First-principles data

SnOS (P2₁3, #198), fluorine-on-oxygen substitution, 1 in 16
functional: PBE+D3(BJ)
remark: doubtful: it includes the strain energy of another functional's geometry
ΔE_sub: -0.85 eV

(112̄0)-oriented SnPbGe₂ surface (P3m1, #156), 6.7 Å film
functional: PBE
surface formation energy: 0.49 J/m2

Cu₈O₂SeS (F4̄3m, #216)
functional: PBEsol
formation energy per atom: -0.14 eV/atom

TiNb2MoN4 (Pmm2), neutral Nb vacancy (site 2 of 2), 32-atom cell
functional: PBEsol
mean radial shift ⟨Δr⟩ of the defect's first neighbours (negative if inward): 0.065 Å
largest displacement magnitude among host-lattice atoms: 0.095 Å

(100)-oriented AlGaN₂ surface (Pca2₁, #29), 5.5 Å film
functional: PBE
surface formation energy: 1.68 J/m2

CoAu3 (Pm-3m)
functional: PBEsol
largest on-site spin moment: 1.799 μ_B

Cs₃RbCl₄ (Im3̄m, #229)
functional: MACE-MPA-0 (machine-learned potential)
shear modulus (VRH average): 8.64 GPa
modulus of elasticity (Hill average): 22.18 GPa
maximum zone-centre phonon frequency ω_max of the modelled cell: 119.5 cm-1
ΔH_mix relative to RbCl (Pm3̄m) and CsCl (Pm3̄m): 6.110 meV atom⁻¹
Poisson's ratio (Voigt–Reuss–Hill average): 0.284
vL (polycrystal): 2.813 km/s

SiH (P3̄m1, #164), ultrathin sheet, 2 layers
functional: LDA
theoretical smallest valence-to-conduction band gap at the same k-point: 2.131 eV